DFT results

Calculations on a trigonal MnOTeZn(11-20) slab (space group No. 156) (film thickness 3.9 Å) with SevenNet-l3i5 (machine-learned potential) yield a surface formation energy of 0.04 J m⁻². With r²SCAN, we obtain for a hexagonal NbP(11-20) slab (space group No. 187) (film thickness 4.9 Å) a density of states within about 0.2 eV of the Fermi energy of 0.978 states/eV per atom.